Computed values

AuCu3-type YSn₃ in Pm3̄m, no. 221; PBEsol+SOC; DOS within ~0.2 eV of EF 0.552 states/eV per atom
V₃PbC in Cmcm, no. 63; PBEsol; DOS within ~0.2 eV of EF 0.746 states/eV per atom
BaLaFe₂O₆ in P4/mmm, no. 123; HSE06; DOS within ~0.2 eV of EF 0.059 states/eV per atom; spin polarisation of the electronic states near the Fermi level 100 %; largest local magnetic moment (spin contribution) 3.995 μB
tetragonal MoO₂, (110) plane strained biaxially by -0.75%; HSE06; DOS within ~0.2 eV of EF 0.082 states/eV per atom; spin polarisation of the electronic states near the Fermi level 100 %; largest local magnetic moment (spin contribution) 1.387 μB
MoNi₂Cu in P4/mmm, no. 123; PBEsol; DOS within ~0.2 eV of EF 0.728 states/eV per atom; avg. Fermi velocity vF 3.736 10⁵ m/s
CoIr₃ in Pm3̄m, no. 221, (001) plane strained biaxially by +2.4%; PBEsol; DOS within ~0.2 eV of EF 1.499 states/eV per atom; avg. Fermi velocity vF 3.822 10⁵ m/s; strain energy 26.96 meV atom⁻¹; direction-averaged in-plane stress σip (positive for tension) 13.05 GPa
CaSc2Pt3 in P4/mmm, -3% uniaxial strain along [001]; PBEsol; DOS within ~0.2 eV of EF 0.543 states/eV per atom; strain energy 5.608 meV atom⁻¹; σ_uniaxial (tensile > 0) -3.539 GPa
FeSn₄ in P4/mcc, no. 124; HSE06 (remark: doubtful); DOS within ~0.2 eV of EF 0.136 states/eV per atom